Computed values

| Crystal | Symmetry | Method | CBM effective mass [m_e] |
|---|---|---|---|
| ordered Rb1.5K0.5S | P-4m2 | PBEsol | 0.34 |